Simulation summary

## TiSiC2 (P63mc)
PBEsol results
conduction-band effective mass: 0.36 mₑ

## trigonal YGaInN3 (P3m1), on the lattice of YScInN3
PBEsol results
conduction-band effective mass: 0.12 mₑ

## trigonal ScCu2GaO4 (P-3m1), at 12 GPa
PBEsol results
conduction-band effective mass: 0.49 mₑ

## monoclinic SiGeN2O (Cc), +2% uniaxial strain along [100], other dimensions held
PBE results
conduction-band effective mass: 0.42 mₑ

## Zn4Te3S (P-43m)
PBE results
remark: doubtful
conduction-band effective mass: 0.11 mₑ

## monoclinic ordered Sn0.25Si0.5Ge0.25S2 (P2)
PBEsol results
remark: doubtful
conduction-band effective mass: 0.51 mₑ

## tetragonal YPaO4 (I41/amd)
r2SCAN results
conduction-band effective mass: 2.10 mₑ

## CaBaHfZrO6 (Pm), +3% uniaxial strain along [100]
r2SCAN results
conduction-band effective mass: 0.74 mₑ